DFT results

Q: What does GGA-PBE give for Mn3S4 (Fd-3m) (remark: not the ground state)?
A: The volumetric mass density is 3.747 g/cm^3, the mean nearest-neighbour (NN) spacing is 2.379 Å, the lattice parameter a is 10.13 Å and the Mn-site bond distance averaged over the first neighbor shell is 2.420 Å.